Simulation summary

Sr2CuCrO3S in Pmmn, spins up-up-down-down | PBEsol | max. atomic spin moment ms 2.598 μB | ΔE relative to the FM-initialised state -7.444 meV per Cr atom
MgMnSe2 in P-4m2, #115, pressurized to 3 GPa | PBEsol+SOC | max. atomic spin moment ms 4.241 μB | largest single-atom μ_orb (magnitude) 0.013 μB